LDA gives NaTiO2 in #166 a net magnetic moment of 0.00 μB/atom.
PBEsol+D3(BJ) gives Cs3ClBr2 in P-6m2 (remark: without LO-TO splitting) a highest zone-center phonon frequency of 140 cm-1.